First-principles data

Task: estimate the r2SCAN+D3(BJ) result for Cu1 Nb2 Ru1 [Cmmm, orthorhombic].
Answer: formation enthalpy -0.1 eV/atom

Task: estimate the HSE06 result for Al1 As1 B2 Ga1 Sb3 [Pm, monoclinic].
Answer: formation enthalpy 0.1 eV/atom

Q: What does LDA give for Cl6 Li1 Ru1 [P1̄, triclinic] (remark: doubtful: it includes the strain energy of another functional's geometry)?
A: The formation enthalpy is -0.9 eV/atom.

Task: estimate the rSCAN result for B8 BeTe.
Answer: formation enthalpy 0.1 eV/atom

Q: What does HSE06 give for Ga4 Sc3 Si2 [P6̄2m, hexagonal]?
A: The formation enthalpy is -0.5 eV/atom.

Q: What does LAK give for Al1 O3 Pb1 [P3̄1m, trigonal] (remark: doubtful: it includes the strain energy of another functional's geometry)?
A: The formation enthalpy is -2.1 eV/atom.

Task: estimate the LDA result for Al1 O3 Sc1 [Pmc2₁, orthorhombic].
Answer: formation enthalpy -3.6 eV/atom

Task: estimate the r2SCAN+D3(BJ) result for S2 Se4 Ti1 Zr2 [P3̄m1, trigonal].
Answer: formation enthalpy -1.5 eV/atom